Computed values

BAlAs2 (space group Pmm2) (+3% biaxial strain parallel to (001), zero out-of-plane strain) was studied in DFT (LDA), where its strain energy E_s equals 21.14 meV per atom and its mean biaxial stress (tension positive) equals 6.041 GPa.
Within DFT-r2SCAN, LiAgGa2Te4 (space group I-4) (+3.6% uniaxial strain along [110]) is found to have a strain energy E_s of 4.606 meV per atom and a σ_uniaxial (tensile > 0) of 1.324 GPa.